DFT results

[DFT (r2SCAN)] Ba2ZnZrS5 (space group P-1): density = 4.29 g/cc, decomposition energy ΔEd (compound minus competing phases) = 42 meV/atom, cohesive energy (E_coh) = 4.80 eV atom⁻¹